With SevenNet-l3i5 (machine-learned potential), we obtain for the CoTi5(10-10) surface (space group P63/mmc) (14.1 Å thick film) a surface energy σ of 1.10 J/m². Calculations on the L21 GaCu2Sc(110) surface (8.6 Å thick film) with DFT (r2SCAN) yield a WF of 3.91 eV. Calculations on Ge substituting for Si in CaZrSi2O7 (space group C2) (1 in 6) with SevenNet-l3i5 (machine-learned potential) yield a substitution energy of 3.45 eV. Calculations on the MgTe(010) surface (space group Pmmn) (21.0 Å thick film) with DFT (PBEsol) yield a surface energy σ of 0.26 J/m².